Computed values

When the (01$\bar{1}$2) surface plane of VCo$_{2}$Ni (R$\bar{3}$m) (top layer VCo, then 2 Ni and, on the other side, top layer 2 Co, then VNi) is calculated with r2SCAN, the mean surface excess energy per unit area is 2.61 J m-2 and the azimuthally averaged mean surface stress (tensile > 0) is 1.6 N/m.
We ran r2SCAN+rVV10 on the (100) surface plane of Ba$_{3}$Cu$_{2}$As$_{4}$ (C2/m) (top layer As, then Cu and, on the other side, top layer Ba, then As) and found that its mean surface excess energy per unit area is 0.96 J m-2 and its azimuthally averaged mean surface stress (tensile > 0) is 0.6 N/m.
When the (001) surface plane of ordered Sb$_{2}$Se$_{2.625}$S$_{0.375}$ (P$\bar{1}$) (top layer 3 Se, then S and 4 Sb and, on the other side, top layer 4 Se, then 4 Sb) is calculated with r2SCAN+rVV10, the mean surface excess energy per unit area is 0.21 J m-2 and the azimuthally averaged mean surface stress (tensile > 0) is 0.2 N/m.
When the (100) surface plane of Ti$_{3}$NbN$_{4}$ (Pm$\bar{3}$m) (top layer TiNbN$_{2}$, then Ti$_{2}$N$_{2}$ and, on the other side, top layer Ti$_{2}$N$_{2}$, then TiNbN$_{2}$) is calculated with r2SCAN, the mean surface excess energy per unit area is 1.49 J m-2 and the azimuthally averaged mean surface stress (tensile > 0) is 4.6 N/m.
When the (10$\bar{1}$1) surface plane of Ni$_{5}$P$_{2}$ (P6$_{3}$cm) (top layer Ni (out of NiP), then P and, on the other side, top layer Ni, then P (out of NiP), Ni and Ni) is calculated with r2SCAN, the mean surface excess energy per unit area is 1.68 J m-2 and the azimuthally averaged mean surface stress (tensile > 0) is 1.9 N/m.
When the (10$\bar{1}$1) surface plane of hexagonal perovskite Ba$_{3}$NiIr$_{2}$O$_{9}$ (top layer BaO, then BaO and, on the other side, top layer Ni, then Ba$_{2}$O$_{6}$) is calculated with r2SCAN, the mean surface excess energy per unit area is 0.89 J m-2 and the azimuthally averaged mean surface stress (tensile > 0) is 0.5 N/m.
When the (0001) surface plane of Ba$_{7}$Al$_{13}$ (P$\bar{3}$m1) (top layer Ba, then Al and, on the other side, top layer Al, then Ba) is calculated with r2SCAN, the mean surface excess energy per unit area is 0.55 J m-2 and the azimuthally averaged mean surface stress (tensile > 0) is 0.6 N/m.
When the (001) surface of holmium cobalt silicide (HoCo2Si2) (#139) (terminated by Ho over Si and, on the other side, terminated by Si over 2 Co) is calculated with r2SCAN, the mean surface excess energy per unit area is 1.88 J m-2 and the azimuthally averaged mean surface stress (tensile > 0) is 0.3 N/m.
When the (110) surface plane of MgZn$_{2}$BeO$_{4}$ (I$\bar{4}$2m) (top layer O, then 2 Zn and, on the other side, top layer MgBeO$_{2}$, then O) is calculated with r2SCAN, the mean surface excess energy per unit area is 1.30 J m-2, the filled surface-state level above E$_{v}$ is 0.33 eV and the azimuthally averaged mean surface stress (tensile > 0) is -0.4 N/m.
We ran r2SCAN on the (100) surface plane of Sc$_{8}$CoNi$_{2}$ (C2/m) (top layer Sc, then Sc and Co and, on the other side, top layer Sc, then Ni, Sc and Sc) and found that its mean surface excess energy per unit area is 1.41 J m-2 and its azimuthally averaged mean surface stress (tensile > 0) is 2.0 N/m.
We ran r2SCAN on the (111) surface plane of ordered Hf$_{0.5}$Zr$_{1.5}$Ga (Fmm2) (top layer Hf, then Ga and, on the other side, top layer Zr, then Ga, Zr and Zr) and found that its mean surface excess energy per unit area is 1.85 J m-2 and its azimuthally averaged mean surface stress (tensile > 0) is 1.9 N/m.
When the (110) surface plane of ordered Sc$_{3.5}$Ga$_{1.5}$N (Cmmm) (top layer a half layer of Ga, then Sc and, on the other side, top layer a half layer of Ga, then Sc and ScN) is calculated with r2SCAN, the mean surface excess energy per unit area is 1.50 J m-2 and the azimuthally averaged mean surface stress (tensile > 0) is 1.7 N/m.